Simulation summary

## Ga2O3 [Cc]
DFT-HSE06 results
theoretical smallest direct band-gap energy Eg,dir: 3.93 eV
experimental value: Ga2O3 (β, C2/m): smallest direct gap = 4.9 eV (ARPES)

## MgGeP2 [I-42d]
r²SCAN+rVV10 results
mass density: 3.01 g/cm^3
formation energy with respect to competing phases: 11 meV/atom
cohesive energy: 3.63 eV atom⁻¹
experimental value: MgGeP2 (sphalerite, F-43m): density = 2.92 g/cm³ (298 K, X-ray)